{"compound": "gaseous CaMe⁺", "system": "singlet, cation of: methylcalcium", "method": "ωB97X-D3(BJ)", "distance between Ca and C [angstrom]": 2.260}
{"compound": "gaseous CaMe2", "system": "name: dimethylcalcium", "method": "ωB97X-D3(BJ)", "center–ligand internuclear distance R(Ca–C) [angstrom]": 2.406, "bond angle ∠(C–Ca–C) [deg]": 140}